Calculated properties

With B3LYP-D4/C-PCM with 12 explicit outer waters, we obtain for aqueous [Pt(C3H3O4)(H2O)3]⁺ (square planar, singlet, ligand bound by 1 carboxyl O, protonated at carboxyl O; ligand, in any protonation state: malonate) an average Pt–O bond distance for coordinated carboxy groups of 2.014 Å, an average Pt–O<sub>w</sub> bond distance of 2.046 Å, a number of solute–H···OH₂ hydrogen bonds to the outer waters of 6 and a number of solute–outer water hydrogen bonds with the solute as acceptor of 3.